Calculated properties

According to r²SCAN on HSE06 geometries, As_Si-F_O in low quartz (SiO2) (charge +1, spin 1/2, about C1 symmetry, nucleus: O with 1 Si at 1.66 Å and 1 As at 1.72 Å, 1.72 Å from the atom with the most spin) (remark: this charge is never the stable one) has an eQV_zz/h at the ¹⁷O nucleus of -7.39 MHz and an integrated spin magnetization in the atom's Voronoi volume of 0.137 electrons. At the PBEsol on HSE06 geometries level, C_O in m-HfO2 (charge +1, spin 1/2, on the O site with 3 Hf at a mean 2.08 Å, about C1 symmetry, nucleus: O with 3 Hf at 2.04 to 2.10 Å, 2.76 Å from the atom with the most spin) (remark: the sign means little, as η is near 1) shows an eQV_zz/h at the ¹⁷O nucleus of -0.66 MHz.